Computed values

Task: estimate the RPBE-D3//r2SCAN+rVV10 result for Sb(NMe2)3 adsorbed on α-cristobalite SiO2(101) with 4.9 single silanols per nm² (coverage 0.61 per nm², reacted: SbC6H19N3 (with H from the surface, on O)) (remark: the same calculation in r2SCAN+rVV10 missed its lab check; other products may be lower).
Answer: reactive adsorption energy from the gas (negative if exothermic) -1.18 eV

Task: estimate the rev-vdW-DF2//r2SCAN+rVV10 result for atomic O adsorbed on GaAs(100)-(2×2), ending in As dimers with one H each (coverage 0.78 per nm², reacted: OH (with H from the surface, on As)) (remark: not checked against measurements; other products may be lower).
Answer: reactive adsorption energy from the gas (negative if exothermic) -5.19 eV

Q: What does r2SCAN+rVV10 give for ZnEt2 adsorbed on Si0.5Ge0.5(100)-(2×1), with one Cl on each dimer atom (coverage 0.82 per nm², reacted: split into ZnC2H5Cl (with Cl from the surface, on Cl) and C2H5 (on Ge), 1 Zn-C bond opened) (remark: not checked against measurements; one random arrangement of the alloy; other products may be lower)?
A: The reactive adsorption energy from the gas (negative if exothermic) is -1.65 eV.

Task: estimate the RPBE-D3//r2SCAN+rVV10 result for Hf(MeCp)2Me(OMe) adsorbed on bare α-MoO3(010) (coverage 0.77 per nm², reacted: split into HfC13H17O (on O) and CH3 (on O), 1 Hf-C bond opened) (remark: not checked against measurements; electrons probably enter the slab's conduction band, so it's sensitive to the cell and method; other products may be lower).
Answer: reactive adsorption energy from the gas (negative if exothermic) -1.56 eV

Task: estimate the vdW-DF2 result for AlHMe2 adsorbed on bare RuAl(110) (coverage 1.00 per nm², reacted: split into AlC2H6 (on Ru) and H (on Ru), 1 Al-H bond opened) (remark: the same calculation in r2SCAN+rVV10 missed its lab check; counts from the monomer, though the vapour can be largely dimers; other products may be lower).
Answer: reactive adsorption energy from the gas (negative if exothermic) -1.71 eV

Q: What does r2SCAN+rVV10 give for CF2 on NH-covered TiN(111) (θ = 1 ML NH, next-layer N sites) (coverage 1.08 per nm², reacted: CHF2 (with H from the surface, on N)) (remark: not checked against measurements; an idealized termination; other products may be lower)?
A: The reactive adsorption energy from the gas (negative if exothermic) is -3.36 eV.

Q: What does vdW-DF2 give for trisilylamine adsorbed on bare cubic TaN(100), distorted (coverage 0.65 per nm², reacted: split into SiH2 (on N and Ta), 3 × H (on Ta) and Si2NH4 (on N and Ta), 3 Si-H and 1 Si-N bonds opened) (remark: the same calculation in r2SCAN+rVV10 missed its lab check; the thin slab distorts; the surface is metastable, as it has a lower form; other products may be lower)?
A: The reactive adsorption energy from the gas (negative if exothermic) is -2.68 eV.

Task: estimate the r2SCAN+rVV10 result for H2O adsorbate on a clean amorphous Al2O3 substrate (coverage 0.90 per nm², reacted: split into OH (on Al) and H (on O), 1 O-H bond opened) (remark: not checked against measurements; one small patch, and a learned potential made the glass; other products may be lower).
Answer: reactive adsorption energy from the gas (negative if exothermic) -2.18 eV

Task: estimate the rev-vdW-DF2//r2SCAN+rVV10 result for CHF3(ads) on bare β-phase Si3N4(0001) (coverage 0.67 per nm², reacted: split into CHF (on N) and 2 × F (on Si), 2 C-F bonds opened) (remark: not checked against measurements; the surface is metastable, as it has a lower form; other products may be lower).
Answer: reactive adsorption energy from the gas (negative if exothermic) -5.11 eV

Task: estimate the ωB97M-V//r2SCAN+rVV10 result for atomic N adsorbed on Si(111), with one H on each top Si atom (coverage 0.87 per nm², reacted: NH (with H from the surface, on Si)) (remark: not checked against measurements; other products may be lower).
Answer: reactive adsorption energy from the gas (negative if exothermic) -4.06 eV

Q: What does r2SCAN+rVV10 give for PH3/Ir(111), clean surface (coverage 0.98 per nm², reacted: split into PH2 (on Ir) and H (on Ir), 1 P-H bond opened) (remark: this method missed its lab check; other products may be lower)?
A: The reactive adsorption energy from the gas (negative if exothermic) is -2.79 eV.

Q: What does RPBE-D3//r2SCAN+rVV10 give for Ga(NMe2)3 adsorbed on hydroxylated wurtzite ZnO(10-10), with 3.0 terminal OH, 3.0 bridging OH and 3.0 H2O per nm² (coverage 0.75 per nm², reacted: GaC6H19N3 (with H from the surface, on O)) (remark: not checked against measurements; counts from the monomer, though the vapour can be largely dimers; other products may be lower)?
A: The reactive adsorption energy from the gas (negative if exothermic) is -2.14 eV.